bare Ge(100) p(2×2) surface with tilted dimers, surface Ge atom (bonded to 3 Ge, and to N of the adsorbate; 0.6 Å below the adsorbate-free surface's top heavy atom; one of 2 alike) beside intact adsorbed SiH(NMe2)3, 0.78 nm⁻² coverage | PBEsol ΔSCF on r2SCAN+rVV10 geometries (remark: its lab check passed, but had no case like this; a 3p hole stands in for the 3d one) | core-level Ge 3d5/2 binding energy (from the vacuum level of the adsorbate-free surface, calibrated to one measured line) 34.24 eV | core-level Ge 3d5/2 binding-energy shift (relative to the substrate's own line) 0.42 eV